AM05 gives substitutional boron on the phosphorus site in MgNiP in P6$_3$/mmc (substitution level 1/8) a N(E) within ~0.4 eV of E$_F$ of 0.452 states/eV per atom. r2SCAN gives a neutral Au vacancy in NbAu2 in I4/mmm (27-atom cell) a N(E) within ~0.4 eV of E$_F$ of 0.698 states/eV per atom. HSE06 gives substitutional niobium on the titanium site (next to 1 Pd and 13 Ti) in Ti$_4$Pd in I4/mmm (substitution level 1/20) a N(E) within ~0.4 eV of E$_F$ of 0.712 states/eV per atom. HSE06 gives substitutional titanium on the zirconium site in Zr$_2$Pd$_9$Ga in P4/mmm (substitution level 1/4) a N(E) within ~0.4 eV of E$_F$ of 0.183 states/eV per atom. BEEF-vdW gives a neutral gold self-interstitial in BaAuIn$_3$ in I4mm (25 atoms per supercell) a N(E) within ~0.4 eV of E$_F$ of 0.402 states/eV per atom. vdW-DF3-opt2 predicts that Ge substituting for Pt in Pt2Sn3 in P63/mmc (25% Ge) has a N(E) within ~0.4 eV of E$_F$ of 0.425 states/eV per atom. r2SCAN+SOC gives the neutral yttrium vacancy in YRhBi$_2$ in P4/nmm (32 atoms per supercell) a N(E) within ~0.4 eV of E$_F$ of 0.650 states/eV per atom. PBEsol gives Bi substituting for Te in CdZn2STe2 in C222 (25% Bi) a N(E) within ~0.4 eV of E$_F$ of 0.177 states/eV per atom.